Calculated properties

calcite-type FeBO3 by GGA-PBEsol -> calculated width of the largest electronic gap close to EF 0.620 eV, calculated HOMO-LUMO gap 0.620 eV
BaCr2As2 (I4/mmm), cesium on the barium site, 1 in 5 by GGA-PBE -> a-axis lattice constant 3.941 Å, length of lattice vector c 14.11 Å, average of the 8 shortest interatomic distances from the doping site 3.469 Å, volumetric strain based on volume per atom 1.387 %
Ta2O5 (Pmmn), (010)-oriented surface, 6.5 Å film by GGA-PBE (remark: doubtful: it includes the strain energy of another functional's geometry) -> surface energy γ 0.65 J/m2
wurtzite CdS, neutral sulfur-site vacancy, 36-atom cell, Cd-rich by GGA-PBE -> E_f 1.36 eV
W4S3O5, neutral oxygen-site vacancy (site 3 of 4) in a sheet, 36-atom cell by r²SCAN (remark: doubtful) -> valence band maximum below the vacuum level 5.30 eV
HgCdSTe (R3m), (11-20)-oriented surface, 4.4 Å film by r²SCAN -> surface energy γ 0.18 J/m2
GaAlO3 (R3m), sheet, 1 layer by rev-vdW-DF2 -> ⟨dNN⟩ 1.831 Å, vertical height h between the lowest and highest atoms 4.433 Å, a-axis lattice constant 2.990 Å
rock-salt NbC by GGA-PBEsol -> formation enthalpy -0.64 eV atom⁻¹; vs measured: formation enthalpy -33.2 kcal/mol, or -0.72 eV/atom (298 K)
K3NaAg8S6 (Cm) by GGA-PBEsol -> formation enthalpy -0.47 eV atom⁻¹
Ga3Al2Sb5 (Imm2), (100) surface, 6.5 Å film by GGA-PBE (remark: doubtful: it includes the strain energy of another functional's geometry) -> surface energy γ 0.53 J/m2
InGaAlSb3 (P1), neutral gallium-on-indium antisite defect (site 1 of 2), 24-atom cell by r²SCAN -> calculated width of the largest electronic gap close to EF 0.456 eV, calculated HOMO-LUMO gap 0.456 eV
HfTe2 (P-3m1), 2D sheet, 2 layers by r²SCAN -> WF 4.83 eV
Co2HfSi2 (I4/mmm), Zr substituting for Hf, under -1.5% of biaxial strain in the (001) plane (on the ordered crystal's own axes), 1 in 5 by GGA-PBE -> density of states within about 0.4 eV of the Fermi energy 0.538 states/eV per atom
AgCuIn6 (C2/m) by GGA-PBE -> density of states within about 0.2 eV of the Fermi energy 0.413 states/eV per atom
Hf4S4Te3Se (Cm) by MACE-MPA-0 (machine-learned potential) (remark: doubtful: it includes the strain energy of another functional's geometry) -> ΔE_mix vs. P21/m HfSSe and P21/m HfSTe 2.185 meV atom⁻¹
CaCuP (P63/mmc), magnesium on the copper site, 1 in 8 by GGA-PBEsol -> substitution energy E_sub 1.06 eV